Computed values

Compound, Space group, Method, Remark, Total energy with respect to the P63/m structure [meV/atom]
γ-Si3N4, Fd-3m, r2SCAN+D4, doubtful: it includes the strain energy of another functional's geometry, 143.9